DFT results

Calculations on oxygen vacancy (V_O) in amorphous indium tin oxide with In:Sn = 1:1 (site mean) with DD-PBE0 (remark: a learned potential made the glass; leaves out levels buried in the valence band, so may be too shallow; some of its traps are shallow in r2SCAN, and may ionise in a larger cell) yield a filled Kohn-Sham defect level relative to the conduction band minimum (charge 0) of -1.63 eV.